formula; system; theory; remark; C_Q (e²qQ/h) of ¹⁷O [MHz]
amorphous InGaZnO4 (cooled at 3 K/ps); "O atom (bonded to 1 Ga and 2 Zn; 3.66 Å from the defect) at an O vacancy (charge +2; the missing O was bonded to 1 In, 1 Ga and 2 Zn; nearest metals Ga at 1.9 Å, In at 2.1 Å, Zn at 2.5 Å, Zn at 2.5 Å and In at 3.7 Å)"; HSE06 on r2SCAN geometries; "such values missed their lab check; a learned potential made the glass"; 5.38